DFT results

## bare (111)-oriented Cu2O surface, ordered monolayer of the carboxylic acid C5H10O2 (R-COOH → RCOO* + H*, R = butyl, H* on a surface anion), 3.23 × 10¹⁴ molecules/cm², 1 per cell
BEEF-vdW on rev-vdW-DF2 geometries results
remark: not checked against measurements; a non-stoichiometric surface may be more stable; includes a rearrangement of the surface
energy change per molecule on reaction of the gas with the uncoated surface (negative if energy is released): -1.55 eV

## Si(100)-(2×1), with one Br on each dimer atom, etch step (*Si)2(*SiBr)SiBr + HBr(g) → (*Si)2SiBr2 + *SiHBr (HBr breaking the Si-Si dimer bond), 1.18 nm² cell
rev-vdW-DF2//r2SCAN+rVV10 results
remark: r2SCAN+rVV10 missed its lab check on barriers
activation energy from the adsorbed state: 1.88 eV
transition-state energy vs. reactants at infinite separation: 1.71 eV
barrier height for the reverse reaction: 1.19 eV
overall energy barrier (largest energy rise from any state to any later state): 1.88 eV